We ran r²SCAN on In3TlS3 (space group Pnnm) and found that its volume is 26.4 Å³/atom.
When Ni11Ge2O16 (space group P-1) is calculated with r2SCAN+U, the density is 6.17 g/cm³ and the energy above competing phases is 19 meV/atom.
We ran r2SCAN, harmonic on Ni4SiB (space group P2_1/m) and found that its lowest optical phonon at Γ (negative if imaginary) by r2SCAN is 99 cm⁻¹, its highest phonon at Γ without the LO shift by r2SCAN is 530 cm⁻¹, its lowest phonon among the waves that double the cell (negative if imaginary) by r2SCAN is 62 cm⁻¹, its most imaginary phonon (negative, or 0 if there is none) by r2SCAN is 0 cm⁻¹, its top of the phonon spectrum by r2SCAN is 545 cm⁻¹ and its mean phonon frequency by r2SCAN is 271 cm⁻¹.
When Sn4CuK3 (120) (space group Pmmn) is calculated with r²SCAN (remark: perhaps lowered by a distortion), the surface energy is 0.26 J/m2.
We ran r2SCAN+rVV10 on AuPtMgLiSb2 (space group Pmm2) and found that its width of the hyperbolic range of photon energy is 0.00 eV, its chroma C* is 34, its lightness L* is 66, its redness a* is 25, its yellowness b* is 23 and its least plasma energy over polarisations is 4.86 eV.
When Ti2O3 (space group Pbcn) is calculated with r2SCAN+U, the density is 4.57 g/cm³ and the energy above competing phases is 22 meV/atom. In experiments on Ti2O3 (R-3c), the density is 4.574 g/cm³ (X-ray).
We ran r2SCAN+rVV10 on Bi13Sb2 (space group C2/m) and found that its shear modulus is 10 GPa and its Young's modulus is 28 GPa.
When SnWO4 (space group Cmmm) is calculated with r2SCAN+U, the density is 8.50 g/cm³ and the energy above competing phases is 17 meV/atom.
We ran r2SCAN+U on Pd3CuO4 (space group Pmna) (temperature: 300) (remark: without scattering by spins) and found that its lattice thermal conductivity in its best direction at 300 K by the Boltzmann equation in r2SCAN+U is 58.87 W/(m K), its mean lattice thermal conductivity with one isotope of each element at 300 K by the Boltzmann equation in r2SCAN+U is 61.10 W/(m K), its lattice thermal conductivity along a at 300 K by the Boltzmann equation in r2SCAN+U is 58.67 W/(m K), its lattice thermal conductivity along b at 300 K by the Boltzmann equation in r2SCAN+U is 50.78 W/(m K) and its lattice thermal conductivity along c at 300 K by the Boltzmann equation in r2SCAN+U is 58.87 W/(m K).
We ran Meep, on r2SCAN with the gap of HSE06 on AuS (space group Cccm) and found that its wire-grid extinction ratio at 193 nm is 37.4 dB and its wire-grid transmittance at 193 nm is 25 %.
We ran r²SCAN on TaInO3 (space group R3m) and found that its net magnetic moment is 0.00 μB/atom.
We ran r2SCAN+U on WVLuO6 (space group Pna2_1) (temperature: 300) and found that its share of the heat-carrying phonons' scattering that is by four-phonon collisions at 300 K by the Boltzmann equation in r2SCAN+U is 2.9 % and its free path beyond which half of the heat is carried at 300 K by the Boltzmann equation in r2SCAN+U is 55.4 nm.
When LaBa4O5 (space group I4) is calculated with anisotropic Eliashberg theory in r2SCAN, the superconducting temperature by anisotropic Eliashberg theory in r2SCAN, with any correction for spin-orbit coupling is 0.0 K.
When Al6MnC4 (space group P-3m1) is calculated with r²SCAN, the largest atomic moment is 4.01 μB, the magnetisation is 0.00 T, the size of the spin polarisation at Fermi level is 0.00 % and the lead of parallel spins over the best other order is -77 meV per magnetic atom.
We ran r²SCAN on Re3TaTi2 (space group Cmmm) and found that its shear modulus is 112 GPa and its Young's modulus is 294 GPa.
When the (102) surface of Ni5Si3 (space group Amm2) (no spin) is calculated with r²SCAN, the surface energy is 1.50 J/m2.
We ran r²SCAN on Ba2C3 (space group C2/m) and found that its net magnetic moment is 0.00 μB/atom.
We ran r²SCAN on cubic MoLiCsO4 and found that its shear modulus is 14 GPa and its Young's modulus is 37 GPa.
We ran r²SCAN on SnAu2Sb (space group Pmn2_1) and found that its calculated band gap is 0.00 eV.
When Sc2AsS (space group I41/amd) is calculated with r²SCAN, the spin polarisation of the current, negative for the minority spin is 0.00 %, the lowest plasma frequency of any direction is 4.51 eV, the highest plasma frequency of any direction is 4.89 eV, the resistivity times mean free path is 14.7 10⁻¹⁶ Ω m², the resistivity times mean free path, along the best axis is 14.2 10⁻¹⁶ Ω m² and the resistivity times mean free path, along the worst axis is 16.0 10⁻¹⁶ Ω m².
When InCo2Ta2Sb (space group P-4m2) is calculated with HSE06, the calculated least direct gap is 0.86 eV.
We ran r²SCAN on Cd3Au2 (space group Cmcm) and found that its calculated band gap is 0.00 eV.
We ran r2SCAN+D4 on 1T''-VTe2 and found that its bulk modulus is 31 GPa.
We ran r²SCAN on TaAs4O8F (210) (space group P4mm) and found that its surface energy is 0.42 J/m2.